Relaxed structures from a DFT study of a Si vacancy near the interface of pseudomorphic Si0.5Ge0.5 on Si(001)

They can include metastable forms and reference structures, such as a clean host or a free molecule. Learned potentials proposed many of the starting structures, and made any amorphous part.

A periodic cell (Ge60Si179, charge +2), relaxed in r2SCAN:
239
Lattice="12.174 0 0 0 12.174 0 0 0 33.1968" pbc="T T T"
Ge 7.909 0.605 0.697
Si 11.59 1.827 0.681
Si 3.046 3.035 0.732
Si 6.676 4.276 0.676
Ge 10.348 5.48 0.67
Ge 1.834 6.68 0.719
Si 5.462 7.973 0.69
Ge 9.116 9.168 0.706
Ge 0.626 10.317 0.702
Si 4.267 11.58 0.73
Ge 0.022 0.028 2.114
Si 3.652 1.218 2.113
Ge 7.249 2.462 2.113
Ge 10.995 3.637 2.104
Si 2.413 4.827 2.115
Ge 6.071 6.118 2.056
Ge 9.784 7.324 2.133
Si 1.226 8.506 2.127
Si 4.891 9.77 2.1
Si 8.479 10.97 2.13
Si 1.862 0.622 3.514
Si 5.444 1.8 3.519
Ge 9.126 3.05 3.523
Si 0.625 4.266 3.522
Ge 4.229 5.484 3.503
Ge 7.897 6.737 3.528
Si 11.634 7.888 3.52
Ge 3.055 9.157 3.511
Si 6.68 10.37 3.512
Ge 10.316 11.564 3.509
Si 6.077 0.006 4.901
Ge 1.22 2.435 4.942
Ge 4.859 3.627 4.944
Si 0.02 6.073 4.89
Si 3.644 7.313 4.902
Si 7.282 8.57 4.898
Ge 10.989 9.71 4.907
Si 2.463 11.012 4.905
Ge 9.721 1.22 4.992
Ge 8.493 4.881 4.965
Si 7.847 0.623 6.327
Ge 10.391 5.484 6.347
Ge 1.842 6.667 6.312
Ge 5.471 7.91 6.29
Ge 9.118 9.097 6.322
Ge 0.641 10.426 6.332
Si 4.263 11.603 6.277
Si 11.574 1.822 6.372
Si 3.034 3.061 6.362
Si 6.684 4.227 6.353
Ge 3.653 1.221 7.743
Si 7.26 2.421 7.717
Si 10.988 3.633 7.724
Si 2.46 4.857 7.745
Ge 1.199 8.53 7.733
Ge 4.846 9.783 7.698
Ge 8.544 10.994 7.722
Si 0.003 0.045 7.782
Ge 6.079 6.059 7.751
Si 9.716 7.286 7.755
Si 5.48 1.87 9.143
Ge 9.127 3.022 9.076
Si 4.244 5.449 9.148
Si 7.918 6.699 9.122
Ge 6.695 10.372 9.146
Si 10.377 11.554 9.137
Si 1.816 0.625 9.158
Ge 0.627 4.245 9.154
Ge 11.525 7.908 9.177
Ge 3.031 9.157 9.175
Ge 9.733 1.188 10.546
Si 4.832 3.647 10.534
Ge 8.515 4.876 10.514
Si 10.909 9.757 10.549
Si 2.397 11.001 10.533
Ge 6.103 0.066 10.57
Si 1.264 2.424 10.569
Si 0.033 6.083 10.559
Ge 3.656 7.269 10.576
Ge 7.305 8.502 10.561
Ge 6.666 4.227 11.948
Ge 10.372 5.495 11.942
Ge 0.581 10.367 11.933
Ge 4.21 11.607 11.944
Si 7.931 0.623 12.001
Ge 11.602 1.81 11.961
Si 3.05 3.055 11.957
Si 1.82 6.641 11.965
Si 5.485 7.888 11.965
Si 9.12 9.186 11.952
Si 3.644 1.262 13.348
Ge 1.209 8.486 13.339
Ge 4.875 9.733 13.335
Si 8.552 10.983 13.349
Si 7.33 2.428 13.369
Ge 10.96 3.655 13.404
Si 2.434 4.855 13.366
Ge 6.057 6.082 13.405
Ge 9.687 7.343 13.357
Si 12.152 12.157 13.379
Ge 1.823 0.619 14.738
Si 10.352 11.559 14.748
Ge 5.478 1.837 14.765
Si 9.099 3.067 14.768
Si 0.635 4.274 14.761
Si 4.214 5.46 14.792
Si 7.904 6.668 14.784
Ge 11.535 7.944 14.802
Ge 3.054 9.082 14.792
Ge 6.726 10.383 14.758
Ge 9.719 1.22 16.147
Si 6.079 0.009 16.181
Ge 1.221 2.462 16.194
Si 4.86 3.673 16.169
Si 8.511 4.865 16.159
Ge 0.002 6.062 16.197
Si 3.652 7.261 16.197
Ge 7.31 8.501 16.181
Si 10.938 9.788 16.181
Ge 2.427 10.959 16.201
Si 6.685 4.276 17.526
Si 7.885 0.604 17.553
Si 11.542 1.83 17.572
Si 3.081 3.057 17.577
Si 10.306 5.449 17.566
Si 1.842 6.699 17.578
Si 5.46 7.904 17.566
Si 9.152 9.14 17.558
Si 0.565 10.359 17.58
Si 4.288 11.575 17.569
Si 12.149 0.024 18.944
Si 3.664 1.212 18.933
Si 7.287 2.445 18.895
Si 10.934 3.632 18.944
Si 2.438 4.869 18.933
Si 6.083 6.083 18.916
Si 9.745 7.305 18.909
Si 1.212 8.531 18.918
Si 4.864 9.747 18.923
Si 8.512 10.959 18.91
Si 1.823 0.616 20.285
Si 5.507 1.83 20.308
Si 9.077 3.026 20.311
Si 0.593 4.262 20.281
Si 4.262 5.48 20.286
Si 7.913 6.703 20.263
Si 11.569 7.907 20.275
Si 3.044 9.141 20.28
Si 6.714 10.355 20.295
Si 10.299 11.574 20.316
Si 1.189 2.435 21.633
Si 4.853 3.651 21.644
Si 8.516 4.886 21.634
Si 0.001 6.093 21.641
Si 3.653 7.31 21.636
Si 7.305 8.518 21.635
Si 10.972 9.744 21.63
Si 2.455 10.97 21.633
Si 6.13 0.004 21.652
Si 9.671 1.21 21.692
Si 11.519 1.832 23.016
Si 3.022 3.041 23.002
Si 6.704 4.227 22.983
Si 10.34 5.505 22.992
Si 1.828 6.703 22.998
Si 5.485 7.9 22.992
Si 9.124 9.179 22.975
Si 0.622 10.365 22.998
Si 4.303 11.576 23.004
Si 7.339 2.413 24.342
Si 8.516 11.009 24.329
Si 0.007 0.014 24.357
Si 3.652 1.22 24.352
Si 10.96 3.684 24.361
Si 2.435 4.876 24.356
Si 6.093 6.071 24.363
Si 9.736 7.338 24.361
Si 1.22 8.533 24.352
Si 4.87 9.73 24.352
Si 1.831 0.621 25.72
Si 5.503 1.802 25.684
Si 9.148 3.031 25.703
Si 0.614 4.279 25.72
Si 4.264 5.475 25.712
Si 7.916 6.705 25.705
Si 11.566 7.934 25.712
Si 3.043 9.137 25.713
Si 6.69 10.39 25.682
Si 10.336 11.61 25.695
Si 6.086 0.007 27.083
Si 9.746 1.231 27.096
Si 1.222 2.449 27.075
Si 4.893 3.654 27.061
Si 8.514 4.873 27.069
Si 0 6.104 27.077
Si 3.652 7.31 27.068
Si 7.318 8.542 27.056
Si 10.94 9.754 27.065
Si 2.438 10.967 27.07
Si 7.911 0.618 28.44
Si 11.581 1.839 28.445
Si 3.059 3.046 28.424
Si 6.702 4.259 28.436
Si 10.351 5.479 28.428
Si 1.829 6.71 28.435
Si 5.479 7.929 28.413
Si 9.125 9.149 28.434
Si 0.605 10.372 28.421
Si 4.256 11.573 28.437
Si 0.014 0.012 29.802
Si 3.653 1.227 29.798
Si 7.303 2.437 29.81
Si 10.964 3.662 29.803
Si 2.45 4.882 29.787
Si 6.087 6.099 29.783
Si 9.727 7.308 29.787
Si 1.213 8.542 29.786
Si 4.869 9.744 29.785
Si 8.518 10.971 29.805
Si 11.561 7.924 31.137
Si 1.84 0.615 31.172
Si 5.468 1.837 31.168
Si 9.136 3.046 31.159
Si 0.63 4.263 31.151
Si 4.266 5.493 31.16
Si 7.901 6.705 31.153
Si 3.045 9.145 31.15
Si 6.684 10.357 31.153
Si 10.357 11.581 31.151
Si 6.057 0 32.517
Si 9.768 1.229 32.522
Si 1.238 2.444 32.533
Si 4.85 3.661 32.535
Si 8.489 4.864 32.505
Si 0.01 6.099 32.484
Si 3.665 7.328 32.517
Si 7.278 8.531 32.513
Si 10.954 9.751 32.497
Si 2.473 10.966 32.53

A periodic cell (Ge60Si179, charge +2), relaxed in r2SCAN:
239
Lattice="12.174 0 0 0 12.174 0 0 0 33.1968" pbc="T T T"
Ge 7.912 0.593 0.695
Si 11.593 1.814 0.677
Si 3.046 3.019 0.732
Si 6.674 4.261 0.673
Ge 10.346 5.465 0.672
Ge 1.834 6.663 0.717
Si 5.467 7.959 0.693
Ge 9.119 9.157 0.706
Ge 0.629 10.308 0.705
Si 4.271 11.571 0.726
Ge 0.025 0.018 2.115
Si 3.653 1.204 2.114
Ge 7.25 2.449 2.111
Ge 10.998 3.623 2.103
Si 2.415 4.813 2.114
Ge 6.075 6.104 2.057
Ge 9.785 7.312 2.133
Si 1.228 8.492 2.125
Si 4.894 9.759 2.097
Si 8.482 10.958 2.129
Si 1.864 0.609 3.515
Si 5.446 1.787 3.519
Ge 9.128 3.037 3.522
Si 0.628 4.253 3.522
Ge 4.231 5.47 3.502
Ge 7.9 6.723 3.528
Si 11.636 7.875 3.519
Ge 3.058 9.143 3.507
Si 6.683 10.358 3.511
Ge 10.319 11.552 3.509
Ge 1.223 2.423 4.942
Ge 4.862 3.614 4.943
Si 0.023 6.061 4.89
Si 3.647 7.301 4.901
Si 7.286 8.558 4.897
Ge 10.992 9.697 4.906
Si 2.466 10.998 4.904
Si 6.081 12.167 4.901
Ge 9.724 1.207 4.99
Ge 8.496 4.867 4.964
Si 7.851 0.61 6.326
Ge 10.394 5.471 6.346
Ge 1.845 6.655 6.31
Ge 5.474 7.897 6.288
Ge 9.122 9.084 6.321
Ge 0.645 10.412 6.331
Si 4.266 11.59 6.276
Si 11.576 1.81 6.371
Si 3.037 3.05 6.361
Si 6.686 4.214 6.352
Ge 3.658 1.21 7.74
Si 7.263 2.409 7.716
Si 10.99 3.62 7.723
Si 2.462 4.844 7.744
Ge 6.081 6.046 7.75
Ge 1.203 8.518 7.734
Ge 4.852 9.771 7.697
Ge 8.55 10.982 7.721
Si 0.009 0.033 7.78
Si 9.719 7.273 7.755
Si 5.484 1.857 9.142
Ge 9.13 3.009 9.076
Si 4.245 5.435 9.146
Si 7.921 6.686 9.119
Ge 6.7 10.36 9.144
Si 10.383 11.542 9.136
Si 1.822 0.614 9.155
Ge 0.629 4.232 9.153
Ge 11.528 7.896 9.175
Ge 3.036 9.145 9.174
Ge 9.74 1.176 10.546
Si 4.834 3.633 10.533
Ge 8.512 4.862 10.513
Si 10.917 9.746 10.547
Si 2.406 10.994 10.531
Ge 6.109 0.055 10.569
Si 1.266 2.411 10.567
Si 0.034 6.069 10.557
Ge 3.659 7.255 10.575
Ge 7.312 8.49 10.558
Ge 10.371 5.481 11.937
Si 9.125 9.175 11.949
Ge 0.589 10.359 11.927
Ge 4.219 11.598 11.947
Si 7.936 0.612 12
Ge 11.607 1.798 11.964
Si 3.053 3.041 11.956
Ge 6.666 4.213 11.95
Si 1.823 6.627 11.962
Si 5.49 7.875 11.959
Ge 1.218 8.478 13.328
Ge 4.887 9.719 13.329
Si 8.56 10.973 13.347
Si 3.651 1.253 13.353
Si 7.334 2.416 13.37
Ge 10.958 3.645 13.402
Si 2.433 4.837 13.364
Ge 6.054 6.071 13.405
Ge 9.691 7.331 13.352
Si 12.163 12.144 13.381
Ge 1.831 0.605 14.742
Si 10.358 11.548 14.747
Ge 5.485 1.828 14.773
Si 9.102 3.054 14.771
Si 0.635 4.258 14.758
Si 4.214 5.446 14.793
Si 7.907 6.656 14.777
Ge 11.544 7.936 14.788
Ge 3.064 9.068 14.784
Ge 6.732 10.372 14.757
Ge 9.725 1.207 16.149
Ge 1.216 2.446 16.195
Si 4.866 3.669 16.177
Si 8.515 4.857 16.156
Ge 0.011 6.061 16.181
Si 3.648 7.248 16.196
Ge 7.316 8.489 16.176
Si 10.943 9.773 16.172
Ge 2.451 10.935 16.198
Si 6.083 12.169 16.184
Si 6.7 4.268 17.537
Si 10.326 5.444 17.544
Si 7.887 0.597 17.551
Si 11.543 1.812 17.579
Si 3.077 3.046 17.566
Si 1.837 6.689 17.587
Si 5.462 7.888 17.56
Si 9.154 9.132 17.557
Si 0.576 10.341 17.565
Si 4.297 11.559 17.58
Si 3.66 1.21 18.922
Si 7.295 2.433 18.902
Si 10.945 3.642 18.924
Si 2.449 4.862 18.93
Si 6.091 6.087 18.925
Si 9.749 7.29 18.896
Si 1.204 8.531 18.93
Si 4.877 9.711 18.929
Si 8.51 10.948 18.907
Si 12.166 12.152 18.937
Si 1.819 0.603 20.279
Si 5.48 1.823 20.279
Si 9.118 3.034 20.27
Si 0.612 4.25 20.271
Si 4.279 5.47 20.29
Si 7.943 6.705 20.289
Si 11.536 7.892 20.304
Si 3.04 9.128 20.286
Si 6.724 10.326 20.306
Si 10.305 11.546 20.305
Si 9.729 1.218 21.64
Si 1.216 2.432 21.636
Si 4.875 3.641 21.645
Si 8.522 4.861 21.631
Si 0.026 6.078 21.637
Si 3.681 7.305 21.631
Si 2.412 10.949 21.632
Si 6.072 12.159 21.631
Si 7.366 8.519 21.667
Si 10.921 9.721 21.657
Si 7.919 0.55 22.982
Si 11.556 1.843 22.99
Si 3.044 3.038 22.997
Si 6.708 4.236 22.996
Si 10.343 5.517 22.973
Si 1.851 6.699 23
Si 5.529 7.91 23.006
Si 0.567 10.342 23.013
Si 4.246 11.552 22.999
Si 9.733 7.338 24.338
Si 8.549 10.905 24.34
Si -0.001 0.018 24.358
Si 3.652 1.211 24.352
Si 7.314 2.4 24.36
Si 10.954 3.676 24.36
Si 2.441 4.867 24.354
Si 6.088 6.063 24.357
Si 1.227 8.523 24.354
Si 4.871 9.728 24.351
Si 1.831 0.612 25.715
Si 5.483 1.811 25.708
Si 9.135 3.037 25.704
Si 0.611 4.271 25.71
Si 4.263 5.468 25.718
Si 7.908 6.721 25.69
Si 11.556 7.947 25.695
Si 3.049 9.128 25.718
Si 6.716 10.309 25.689
Si 10.359 11.537 25.698
Si 9.732 1.208 27.068
Si 1.22 2.439 27.071
Si 4.877 3.642 27.072
Si 8.537 4.871 27.062
Si 12.159 6.09 27.065
Si 3.652 7.299 27.071
Si 7.303 8.514 27.088
Si 10.961 9.742 27.094
Si 2.439 10.956 27.07
Si 6.107 12.165 27.059
Si 7.916 0.598 28.431
Si 11.574 1.815 28.424
Si 3.049 3.042 28.431
Si 6.7 4.262 28.424
Si 10.347 5.48 28.434
Si 1.82 6.706 28.427
Si 5.472 7.9 28.437
Si 9.129 9.128 28.443
Si 0.624 10.351 28.439
Si 4.273 11.553 28.42
Si 0.017 0.001 29.799
Si 3.661 1.213 29.785
Si 7.308 2.43 29.793
Si 10.958 3.642 29.789
Si 2.435 4.871 29.787
Si 6.082 6.077 29.796
Si 9.731 7.3 29.802
Si 1.222 8.527 29.799
Si 4.871 9.731 29.788
Si 8.524 10.956 29.805
Si 0.621 4.246 31.147
Si 11.564 7.913 31.147
Si 10.361 11.569 31.15
Si 1.847 0.601 31.164
Si 5.472 1.827 31.156
Si 9.135 3.032 31.152
Si 4.257 5.477 31.164
Si 7.9 6.69 31.159
Si 3.053 9.129 31.159
Si 6.688 10.345 31.152
Si 9.77 1.217 32.519
Si 1.241 2.43 32.528
Si 4.846 3.644 32.533
Si 8.488 4.85 32.505
Si 0.006 6.082 32.485
Si 3.67 7.313 32.522
Si 7.28 8.519 32.515
Si 10.959 9.741 32.501
Si 2.474 10.954 32.529
Si 6.061 12.164 32.512

A periodic cell (Ge60Si179, charge +2), relaxed in r2SCAN:
239
Lattice="12.174 0 0 0 12.174 0 0 0 33.1968" pbc="T T T"
Ge 7.912 0.6 0.702
Si 11.596 1.819 0.68
Si 3.049 3.029 0.732
Si 6.677 4.269 0.679
Ge 10.346 5.474 0.676
Ge 1.833 6.671 0.717
Si 5.462 7.968 0.694
Ge 9.117 9.163 0.712
Ge 0.628 10.315 0.709
Si 4.269 11.575 0.733
Ge 0.026 0.025 2.12
Si 3.654 1.213 2.115
Ge 7.252 2.457 2.116
Ge 11 3.631 2.104
Si 2.415 4.82 2.115
Ge 6.072 6.111 2.058
Ge 9.784 7.318 2.137
Si 1.227 8.499 2.127
Si 4.89 9.764 2.104
Si 8.481 10.964 2.134
Si 1.866 0.618 3.518
Si 5.447 1.795 3.522
Ge 9.131 3.044 3.525
Si 0.629 4.26 3.525
Ge 4.23 5.477 3.505
Ge 7.896 6.73 3.531
Si 11.635 7.881 3.522
Ge 3.055 9.149 3.513
Si 6.681 10.364 3.515
Ge 10.319 11.559 3.513
Si 6.08 0 4.904
Ge 1.224 2.43 4.946
Ge 4.862 3.621 4.946
Si 0.023 6.067 4.893
Si 3.645 7.307 4.905
Si 7.283 8.565 4.9
Ge 10.991 9.703 4.91
Si 2.465 11.006 4.907
Ge 9.725 1.214 4.995
Ge 8.496 4.874 4.966
Si 7.85 0.618 6.329
Ge 10.394 5.478 6.349
Ge 1.844 6.662 6.316
Ge 5.473 7.904 6.293
Ge 9.12 9.091 6.324
Ge 0.644 10.42 6.335
Si 4.266 11.597 6.279
Si 11.577 1.817 6.375
Si 3.037 3.056 6.366
Si 6.686 4.221 6.354
Ge 3.656 1.215 7.745
Si 7.262 2.416 7.718
Si 10.99 3.627 7.727
Si 2.462 4.851 7.749
Ge 1.202 8.525 7.738
Ge 4.85 9.778 7.702
Ge 8.548 10.989 7.724
Si 0.006 0.039 7.785
Ge 6.082 6.053 7.753
Si 9.719 7.28 7.757
Si 5.483 1.863 9.144
Ge 9.128 3.016 9.078
Si 4.246 5.443 9.15
Si 7.922 6.693 9.123
Ge 6.699 10.367 9.148
Si 10.38 11.549 9.14
Si 1.819 0.62 9.16
Ge 0.628 4.239 9.157
Ge 11.527 7.903 9.179
Ge 3.035 9.153 9.179
Ge 9.735 1.184 10.549
Si 4.834 3.64 10.535
Ge 8.515 4.87 10.517
Si 2.402 10.998 10.538
Ge 6.107 0.061 10.573
Si 1.264 2.417 10.571
Si 0.034 6.077 10.561
Ge 3.66 7.263 10.578
Ge 7.312 8.496 10.562
Si 10.914 9.752 10.552
Ge 10.373 5.488 11.943
Ge 0.584 10.363 11.935
Ge 4.216 11.604 11.95
Si 7.934 0.618 12.004
Ge 11.602 1.805 11.965
Si 3.052 3.048 11.957
Ge 6.667 4.221 11.951
Si 1.823 6.636 11.964
Si 5.491 7.881 11.964
Si 9.124 9.181 11.955
Ge 1.215 8.48 13.338
Ge 4.884 9.725 13.334
Si 3.648 1.26 13.354
Si 7.332 2.424 13.374
Ge 10.96 3.652 13.408
Si 2.434 4.847 13.363
Ge 6.056 6.076 13.409
Ge 9.689 7.336 13.359
Si 8.557 10.978 13.353
Si 12.156 12.153 13.383
Ge 1.826 0.614 14.738
Ge 5.483 1.834 14.774
Si 9.101 3.061 14.774
Si 0.639 4.269 14.761
Si 4.213 5.45 14.793
Si 7.905 6.662 14.785
Ge 11.538 7.939 14.799
Ge 3.062 9.074 14.786
Ge 6.73 10.378 14.761
Si 10.355 11.554 14.752
Si 6.082 0.003 16.188
Ge 9.725 1.216 16.153
Ge 1.225 2.46 16.193
Si 4.865 3.671 16.182
Si 8.513 4.862 16.167
Ge 0.005 6.061 16.197
Si 3.645 7.249 16.196
Ge 7.31 8.492 16.183
Si 10.941 9.781 16.182
Ge 2.439 10.948 16.192
Si 6.696 4.27 17.544
Si 7.89 0.597 17.555
Si 11.553 1.83 17.569
Si 3.083 3.051 17.577
Si 10.314 5.447 17.567
Si 1.836 6.694 17.588
Si 5.453 7.888 17.559
Si 9.149 9.139 17.56
Si 0.58 10.351 17.562
Si 4.285 11.567 17.566
Si 12.171 0.007 18.919
Si 3.67 1.208 18.934
Si 7.298 2.431 18.913
Si 10.939 3.636 18.945
Si 2.442 4.865 18.937
Si 6.086 6.085 18.932
Si 9.742 7.304 18.917
Si 1.199 8.532 18.93
Si 4.858 9.725 18.911
Si 8.513 10.954 18.918
Si 1.825 0.612 20.276
Si 5.497 1.825 20.299
Si 9.104 3.026 20.302
Si 0.602 4.26 20.282
Si 4.267 5.47 20.294
Si 7.925 6.699 20.285
Si 11.548 7.906 20.296
Si 3.035 9.133 20.279
Si 6.688 10.331 20.267
Si 10.341 11.569 20.272
Si 1.214 2.437 21.638
Si 0 6.091 21.649
Si 3.647 7.302 21.637
Si 2.427 10.959 21.633
Si 9.735 1.18 21.678
Si 4.871 3.639 21.656
Si 8.518 4.869 21.653
Si 7.294 8.538 21.661
Si 10.934 9.767 21.663
Si 6.098 12.134 21.66
Si 7.916 0.55 23.034
Si 11.561 1.844 23.001
Si 3.036 3.042 23.003
Si 6.701 4.234 23.002
Si 10.341 5.502 22.997
Si 1.829 6.697 23.003
Si 5.476 7.89 22.997
Si 9.106 9.162 23.016
Si 0.606 10.355 23
Si 4.249 11.563 22.996
Si 4.912 9.744 24.335
Si 12.125 12.172 24.349
Si 3.632 1.21 24.356
Si 7.312 2.387 24.382
Si 10.948 3.673 24.367
Si 2.434 4.87 24.361
Si 6.094 6.067 24.368
Si 9.735 7.348 24.38
Si 1.233 8.533 24.353
Si 1.799 0.609 25.721
Si 5.458 1.827 25.72
Si 9.13 3.047 25.725
Si 0.607 4.271 25.72
Si 4.262 5.474 25.72
Si 7.919 6.688 25.723
Si 11.584 7.922 25.725
Si 3.068 9.139 25.719
Si 6.739 10.363 25.682
Si 10.3 11.562 25.703
Si 6.121 0.006 27.048
Si 7.344 8.543 27.049
Si 9.716 1.207 27.067
Si 1.21 2.441 27.075
Si 4.868 3.654 27.084
Si 8.524 4.868 27.09
Si 0.005 6.093 27.085
Si 3.661 7.309 27.07
Si 10.93 9.747 27.058
Si 2.437 10.962 27.063
Si 11.571 1.816 28.432
Si 3.043 3.046 28.438
Si 6.697 4.258 28.444
Si 10.352 5.48 28.444
Si 1.833 6.705 28.44
Si 5.483 7.931 28.415
Si 0.609 10.366 28.424
Si 4.272 11.556 28.418
Si 7.91 0.613 28.451
Si 9.135 9.135 28.453
Si 0.01 0.003 29.798
Si 3.664 1.219 29.785
Si 7.299 2.436 29.814
Si 10.955 3.647 29.796
Si 2.442 4.877 29.798
Si 6.093 6.097 29.785
Si 9.735 7.301 29.806
Si 1.214 8.535 29.788
Si 4.877 9.741 29.784
Si 8.521 10.964 29.808
Si 11.564 7.921 31.15
Si 1.848 0.603 31.163
Si 5.468 1.83 31.17
Si 9.135 3.038 31.163
Si 0.622 4.25 31.151
Si 4.266 5.492 31.161
Si 7.902 6.7 31.162
Si 3.047 9.14 31.152
Si 6.688 10.353 31.16
Si 10.358 11.573 31.157
Si 9.77 1.223 32.526
Si 1.242 2.435 32.528
Si 4.851 3.656 32.534
Si 8.489 4.858 32.508
Si 0.006 6.089 32.486
Si 3.668 7.322 32.518
Si 7.279 8.525 32.519
Si 10.958 9.747 32.505
Si 2.474 10.96 32.53
Si 6.058 12.168 32.522
